r2SCAN run on C2 Ga1 Ge1 Mo4 (P-6m2), -3% uniaxial strain along [0001] finished: lattice parameter along the a axis = 3.148 angstrom, cell parameter along the c axis = 12.35 angstrom, density = 8.622 g/cm³, mean NN distance = 2.265 angstrom, smallest first-neighbour distance of germanium = 2.655 angstrom, longest Ge–neighbour distance in the first coordination sphere = 2.655 angstrom
HISS run on Co1 Pt7 (Fm-3m), +1% biaxial strain in the (001) plane (remark: doubtful) finished: net magnetization = 0.68 μ_B/atom
WC run on copper germanium telluride (Imm2), at 2 GPa finished: V/N = 26.3 Å^3/atom
BEEF-vdW run on Al1 Au10 In1 Mn2 (I4/mmm), no spin finished: DOS near E_F (about ±0.4 eV) = 1.410 states/eV per atom, ΔE vs. FM start = 2444 meV per Mn atom
SCAN run on Al2 Ir1 (Fm-3m), -2% uniaxial strain along [111] finished: DOS near E_F (about ±0.2 eV) = 0.392 states/eV per atom, mean carrier speed at the Fermi energy = 8.912 10⁵ m/s, strain energy per atom = 3.561 meV per atom, uniaxial stress (+ tensile, − compressive) = -3.421 GPa
MS-PBEl run on As4 In5 P1 (R-3m) (remark: doubtful: it includes the strain energy of another functional's geometry) finished: formation energy = -0.02 eV atom⁻¹
HSEsol run on CH3Br (P2_1/c), on the lattice of CH3Cl finished: theoretical E_gap = 5.66 eV
r2SCAN run on Ti2TaMoC3 (P-1), P-1 order with 60% unlike pairs finished: formation energy = -0.75 eV atom⁻¹
HSE06 run on Au1 Pd1 (Pm-3m) finished: theoretical E_gap = 0.00 eV
LDA run on tantalum monophosphide (I4_1md), -1% uniaxial strain along [001] finished: strain energy per atom = 1.265 meV per atom, uniaxial stress (+ tensile, − compressive) = -2.413 GPa
PBEsol run on Ag1 Al1 In1 Sc1 (Pmmm) finished: DOS near E_F (about ±0.2 eV) = 0.525 states/eV per atom, mean carrier speed at the Fermi energy = 6.158 10⁵ m/s
r2SCAN run on Ir1 Ru3 Si5 W1 (P4mm) finished: theoretical E_gap = 0.00 eV
WC run on Hf3NbC2Si2 (P-3m1), P-3m1 order with 17% unlike pairs finished: theoretical E_gap = 0.00 eV
SCAN+rVV10 run on As1 P1 Po3 (P2/c), +0.75% biaxial strain in the (100) plane finished: strain energy per atom = 0.178 meV per atom, average of the two in-plane principal stresses (tension taken as positive) = 0.414 GPa
r2SCAN+D3(BJ) run on In2AlGaSe6 (R3m), +0.75% uniaxial strain along [11-20] finished: m_e* = 0.16 m₀
optPBE-vdW run on Mg4Ta2Pd3Pt3 (P4/mmm) finished: V/N = 16.2 Å^3/atom
PBEsol run on Cu1 O3 Ru1 (R-3) finished: density = 6.995 g/cm³, mean NN distance = 1.956 angstrom, lattice parameter along the a axis = 4.976 angstrom, cell parameter along the c axis = 14.12 angstrom, average distance from the Ru site to its 6 nearest neighbors = 1.979 angstrom
PBEsol run on Mg5RhCu (P4/mmm) finished: bulk elastic modulus = 60 GPa
PBEsol run on Cd2 Hg1 Mg3 Se6 (P3m1) finished: C13 = 36.03 GPa, C33 = 74.59 GPa, C44 = 12.57 GPa, ν_H = 0.368, isotropic aggregate V_P = 3.734 km s⁻¹, polycrystalline shear wave velocity = 1.705 km s⁻¹
r2SCAN run on Fe2 Mn1 Pd2 Pt1 (C2/m) finished: formation energy = -0.30 eV atom⁻¹
PBEsol run on wurtz-kesterite Ag2FeSiS4, spins parallel finished: net magnetization = 0.50 μ_B/atom
HSE03 run on Ba1 Mg2 O8 P2 (P-3), -3% biaxial strain in the (0001) plane finished: theoretical direct band gap = 6.521 eV
HSE06 run on Ag1 Au7 Cu1 Sn3 (Imm2) finished: DOS near E_F (about ±0.4 eV) = 0.271 states/eV per atom
LDA run on tantalum monosulfide (P6_3/mmc) finished: DOS near E_F (about ±0.2 eV) = 0.597 states/eV per atom, mean carrier speed at the Fermi energy = 6.219 10⁵ m/s
PBEsol run on N3 W1 Y1 (C2/c), at 5 GPa finished: V/N = 13.7 Å^3/atom
LDA run on Fe1 Sb1 Sc1 (P6_3mc), no spin finished: DOS near E_F (about ±0.4 eV) = 1.068 states/eV per atom
HSE06 run on Au2 Ru3 Sc6 (Immm) finished: theoretical E_gap = 0.00 eV
vdW-DF run on BaSr2PdO5 (Immm) (remark: doubtful: it includes the strain energy of another functional's geometry) finished: formation energy = -2.38 eV atom⁻¹
GAM run on Al1 In1 Te2 (Cm), +1.5% uniaxial strain along [100] (remark: doubtful: it relaxed to a cell whose proportions differ from the given one's by over 8%) finished: V/N = 39.3 Å^3/atom
LAK run on TaNbN2 (P-3m1) finished: theoretical E_gap = 0.00 eV
optB86b-vdW+U run on germanium oxide (P2_1/c), on the lattice of TiO2 finished: theoretical E_gap = 0.71 eV [measured: unstrained GeO2 (amorphous): optical gap = 5.63 eV]
LDA run on CrAu3 (Pm-3m), +2% biaxial strain in the (001) plane finished: DOS near E_F (about ±0.2 eV) = 0.500 states/eV per atom, mean carrier speed at the Fermi energy = 4.661 10⁵ m/s, spin polarization around the Fermi energy = 2.82 %, maximum site-projected spin moment = 3.731 μB, E_MCA (positive: easy axis, negative: easy plane) = -0.106 meV per atom, magnetocrystalline anisotropy energy density (positive for an easy axis) = -1.050 MJ/m³